Computed values

Calculations on K on Mo's site in 2H-MoS2 in P63/mmc with r2SCAN+rVV10 (remark: this charge state isn't settled) yield a nearest-neighbour distance d_NN of K (neighbour: S), charge -1 of 2.61 Å and a displacement of K from the lattice site in charge state -1 of 0.41 Å.